HfZrO4 (space group Pc), Sc on Hf's site, polar orthorhombic phase, Hf and Zr in alternate (001) planes, charge 0, spin 1/2, about C1 symmetry, nucleus: Zr with 7 O at 2.02 to 2.27 Å, 2.27 Å from the atom with the most spin | DD-PBE0 on HSE06 geometries (remark: a lower, rearranged state exists; the isotropic part is numerically unsure by about 3 MHz; the isotropic part lacks core polarization) | isotropic hyperfine parameter a for zirconium-91: 7.71 MHz
m-ZrO₂, Hᵢ–Ca_Zr pair, charge 0, spin 1/2, about C1 symmetry, nucleus: Zr with 7 O at 2.05 to 2.32 Å, 2.14 Å from the atom with the most spin | PBEsol on HSE06 geometries (remark: this charge is never the stable one; the isotropic part is numerically unsure by about 3 MHz; the isotropic part lacks core polarization) | isotropic hyperfine parameter a for zirconium-91: 7.35 MHz